Calculated properties

gaseous GeMeCl⁻, doublet, anion of: chloro(methyl)germanium / ωB97X-D3(BJ) / zero-point energy 0.983 eV / lowest normal-mode frequency (harmonic) 155 cm-1 / highest harmonic frequency 3105 cm-1
gaseous FeH(CO)4⁻, singlet, anion of: tetracarbonylhydridoiron / ωB97X-D3(BJ) / zero-point energy 1.124 eV
gaseous BCl2(OSiMe3)⁻, doublet, anion of: dichloro(trimethylsiloxy)borane / ωB97X-D3(BJ) (remark: the ion is at best metastable) / zero-point energy 3.298 eV
gaseous AlMe(NHMe)⁻, singlet, anion of: methyl(methylamido)aluminium / ωB97X-D3(BJ) / zero-point energy 2.379 eV